Simulation summary

Q: What does r²SCAN give for an O atom (bonded to 2 In and 2 Zn; 3.81 Å from the defect) at interstitial H (charge +1; as a hydroxyl; nearest metals Zn at 2.2 Å, In at 2.5 Å, In at 2.6 Å, Ga at 2.6 Å and In at 2.7 Å) in glassy InGaZnO4 (remark: not checked against measurements; a learned potential made the glass; without the cell's charged background, about 0.2 eV higher per unit of positive charge; with the core hole its sign may differ)?
A: The initial-state O 1s binding-energy shift (relative to its element's mean in the defect-free film) is -0.24 eV and the initial-state O 1s binding-energy shift (relative to the same atom without the defect) is 0.14 eV.